DFT results

Calculations on the (100) AlCr₂As surface (P2₁) (4.7 Å thick) with PBE yield a vacuum work function of 4.16 eV.
Calculations on a neutral P-site vacancy (V(P)) in 3C-GaP (P-rich limit, 32-atom supercell) with PET-OMat-S (machine-learned potential) yield an E_f of 3.17 eV.